Calculated properties

According to DFT-HSE06, Al<sub>2</sub>Au<sub>2</sub>SSe<sub>3</sub> (C2) has a calculated E<sub>g</sub>^dir of 3.02 eV, a calculated energy gap including spin-orbit interaction of 2.60 eV and a calculated minimum direct band gap with spin-orbit coupling of 2.90 eV. At the GW (G0W0@r2SCAN) level, Li<sub>3</sub>VO<sub>4</sub>·8H<sub>2</sub>O (P1) shows a calculated E<sub>g</sub>^dir of 7.30 eV, a Z(VBM) of 0.77 and a QP renormalization factor Z<sub>CBM</sub> of 0.76. According to DFT-r2SCAN, LiO<sub>4</sub>RbSe (P6<sub>3</sub>) has an effective mass of conduction electrons within the a–b plane of 0.65 m₀ and an electron mass parallel to the c-axis of 0.66 m₀. At the DFT-r2SCAN level, FrO<sub>8</sub>RuS<sub>2</sub> (C2/m) shows a shortest S–O distance of 1.45 angstrom, a shortest Ru–O distance of 2.03 angstrom and a shortest Fr–O distance of 3.21 angstrom. At the r2SCAN+rVV10 level, Bi<sub>5</sub>Nb<sub>3</sub>O<sub>15</sub> (Pnc2) shows a mean atoms-in-molecules (AIM) charge on Bi of 1.97 e, a mean atoms-in-molecules (AIM) charge on Nb of 2.84 e and a mean atoms-in-molecules (AIM) charge on O of -1.22 e. At the r2SCAN+rVV10 level, Po2Se3 (C2/m) shows an average Bader volume of Po of 27.5 Å3 and an average Bader volume of Se of 29.5 Å3. According to DFT-r2SCAN, AgAu<sub>2</sub>Zn<sub>4</sub> (P2<sub>1</sub>/m) has a hyperbolic window width of 0.00 eV and a mean ε2 over 800–2500 nm (interband only, no Drude term) of 59. At the DFT-r2SCAN level, C<sub>2</sub>InSeTi<sub>4</sub> (P-6m2) shows a shortest Ti–C distance of 2.14 angstrom, a shortest Ti–Se distance of 2.60 angstrom and a shortest Ti–In distance of 3.03 angstrom. At the DFT-r2SCAN level, AlBiO<sub>6</sub>Sr<sub>2</sub> (I4/m) shows a band gap pressure coefficient of 53.4 meV/GPa, a calculated volumetric deformation potential of the energy gap of -8.21 eV, a calculated a<sub>V</sub> (lowest direct gap) of -8.25 eV and a bulk modulus (K) of 154 GPa. According to r2SCAN+rVV10, C2H8N4O4S2 (P-1) has a hole effective mass m<sub>h</sub>* at 12° to the [011] axis of 3.4 m₀, a hole effective mass m<sub>h</sub>* at 23° to the [1−10] axis of 4.5 m₀ and a m* of holes at 24° from the normal to (001) of 12 m₀. According to DFT-r2SCAN, ordered YTe<sub>0.2</sub>S<sub>0.8</sub> (C2/m) has a formation energy per atom of -2.1 eV/atom. At the DFT-r2SCAN level, BPSe<sub>4</sub> (I-4) shows a zz component of the Se electric-field-gradient tensor in its principal axis system of 44.7 ×10²¹ V/m² and an asymmetry parameter of the electric field gradient at Se of 0.92. At the DFT-r2SCAN level, NiGa3 (Pnma) shows a 3d orbital population per Ni atom (occupied states) of 8.9, a normalized first moment of the occupied Ni 3d projected density of states about E<sub>F</sub> of -2.60 eV, a 4s orbital population per Ga atom (occupied states) of 1.1, a normalized first moment of the occupied Ga 4s projected density of states about E<sub>F</sub> of -6.67 eV, a 4p orbital population per Ga atom (occupied states) of 2.1 and a normalized first moment of the occupied Ga 4p projected density of states about E<sub>F</sub> of -4.47 eV. According to r2SCAN+rVV10, C<sub>11</sub>H<sub>11</sub>N<sub>3</sub>O<sub>7</sub> (P-1) has an effective mass of holes at 15° to the b-axis of 43 m₀. At the DFT-r2SCAN level, CrMnNi<sub>4</sub>Sn<sub>2</sub> (R-3m) shows a total magnetic moment per atom of 1.1 μB/atom. At the r2SCAN+U+rVV10 level, MnSeO<sub>4</sub>·5H<sub>2</sub>O (P-1) shows a b-axis hole mass m<sub>h</sub>,b of 4.5 m₀. According to DFT-r2SCAN, Mo<sub>3</sub>Nb<sub>6</sub>Rh (P2<sub>1</sub>/m) has a (ρλ)_max (worst transport axis) of 13.8 ×10⁻¹⁶ Ω m². At the r2SCAN shifted to the HSE06 gap level, Rb2NaAsO4 (P21/m) shows a direct-transition absorption onset at α = 1 × 10⁴ cm⁻¹ of 6.18 eV, a calculated offset of the absorption onset above the band gap of 0.71 eV, a direct-transition absorption onset at α = 10 × 10⁴ cm⁻¹ of 6.67 eV, a direct optical absorption coefficient α at λ = 589 nm of 0.00 per μm and a η<sub>max</sub> of an ideal 0.5 μm thick solar cell (direct transitions only) of 0.0 %. According to r2SCAN+rVV10, Cl<sub>2</sub>IRh (C2/m) has a cell volume per atom of 25 Å^3/atom. At the DFT-r2SCAN level, V3Rh3Pt2 (Pmmm) shows a 44 component of the elastic stiffness tensor in Voigt notation of 202 GPa, a 55 component of the elastic stiffness tensor in Voigt notation of 156 GPa and a 66 component of the elastic stiffness tensor in Voigt notation of 165 GPa. At the DFT-r2SCAN level, Ni9Ge2Si (P4/mmm) shows a nearest-neighbour spacing d(Ni–Ni) of 2.44 angstrom, a shortest Ni–Si distance of 2.44 angstrom and a shortest Ni–Ge distance of 2.48 angstrom. According to DFT-r2SCAN, F<sub>2</sub>Sn (P4<sub>2</sub>/mnm) has a formation energy per atom of -2.2 eV/atom. In experiments on F2Sn (monoclinic, C2/c), the formation enthalpy is -649 kJ/mol, or -2.24 eV/atom. According to DFT-r2SCAN, F<sub>7</sub>K<sub>2</sub>Li<sub>2</sub>Sr (C2/m) has a m*<sub>DOS</sub> (electrons) of 10 m₀, an effective density of states in the conduction band at 300 K of 8.2e+20 cm^-3, a hole effective mass m<sub>p</sub>* of 7.8 m₀, a hole DOS effective mass of 13 m₀, an effective DOS N<sub>v</sub> (T = 300 K) of 1.1e+21 cm^-3 and an energy separation to the next valence band of the same spin of 0.00 eV. At the DFT-r2SCAN level, Zr3SnCN (P-3m1) shows a zz component of the Sn electric-field-gradient tensor in its principal axis system of -29.9 ×10²¹ V/m², an asymmetry parameter of the electric field gradient at Sn of 0.00, a zz component of the C electric-field-gradient tensor in its principal axis system of 0.46 ×10²¹ V/m², an asymmetry parameter of the electric field gradient at C of 0.00, a zz component of the N electric-field-gradient tensor in its principal axis system of -0.54 ×10²¹ V/m² and an asymmetry parameter of the electric field gradient at N of 0.00.